Cd0.125Mg0.875Se0.875Te0.125/GaSb heterostructure grown on GaSb(110) | HSE06 + spin-orbit coupling (remark: this method failed a lab check: barrier for electrons) | electron barrier from the first layer into the second -0.040 eV
a-Sm0.6Al0.4O1.5–4H-SiC interface | dielectric-dependent PBE0 (remark: a learned potential made the glass; 4f levels left out) | calculated insulator gap 6.022 eV
NaTaO3/KTaO3 on AgTa0.75Nb0.25O3(001) | a dielectric-dependent hybrid + spin-orbit coupling (remark: this method failed a lab check: barrier for electrons) | electron barrier from the first layer into the second -0.470 eV
cubic TiTc(100)/tetragonal Sr3Ti2O7(001) | r²SCAN+rVV10 with HSE06 band edges (remark: this method failed a lab check: a barrier's change between two metals on one substrate) | electron barrier 0.29 eV | hole barrier 3.16 eV